First-principles data

Neutral Y on the Ru site in tetragonal YRu2Si2 in I4/mmm (25 atoms per supercell, pure elements as reference) was studied in PET-OMat-S (machine-learned potential), where its formation energy equals 3.08 eV.